DFT results

Mg3WPt12 in No. 123 / r2SCAN / states at Fermi level with spin-orbit coupling 0.78 per eV per atom / cohesive energy with spin-orbit coupling 5.18 eV/atom
Y2Ir3Al9 in No. 63 / r2SCAN / states at Fermi level with spin-orbit coupling 0.31 per eV per atom / cohesive energy with spin-orbit coupling 5.20 eV/atom
CaYCu2Sn2 in No. 164 / r2SCAN / states at Fermi level with spin-orbit coupling 0.49 per eV per atom
LaScAu in No. 129 / r2SCAN / states at Fermi level with spin-orbit coupling 0.88 per eV per atom
TiV2AuN in No. 123 / r2SCAN / states at Fermi level with spin-orbit coupling 0.36 per eV per atom
Pu3SnC in No. 221 / r2SCAN / states at Fermi level with spin-orbit coupling 1.40 per eV per atom
Cr2NiIr9 in P4/mmm / r2SCAN / states at Fermi level with spin-orbit coupling 0.81 per eV per atom / cohesive energy with spin-orbit coupling 5.91 eV/atom
Ca2Pt4GaGe3 in No. 115 / r2SCAN / states at Fermi level with spin-orbit coupling 0.53 per eV per atom
Cr2CoIr in No. 25 / r2SCAN / states at Fermi level with spin-orbit coupling 0.67 per eV per atom / cohesive energy with spin-orbit coupling 4.49 eV/atom
In2UTe3 in No. 12 / r2SCAN+rVV10 / states at Fermi level with spin-orbit coupling 0.35 per eV per atom
Ba2PdCuBi2 in P-6m2 / r2SCAN+rVV10 / states at Fermi level with spin-orbit coupling 0.33 per eV per atom
Sr2PdPt4Sn3 in No. 115 / r2SCAN / states at Fermi level with spin-orbit coupling 0.50 per eV per atom